First-principles data

r2SCAN+U gives BaFe₈O₂₄Sr₁₁ (space group C2/m) an average linear thermal expansivity at room temperature from a full QHA calculation with r2SCAN+U of 12.5 ×10⁻⁶ K⁻¹ and an absolute ratio of negative- to positive-Grüneisen mode contributions to thermal expansion at room temperature, calculated with r²SCAN+U of 0.00 %.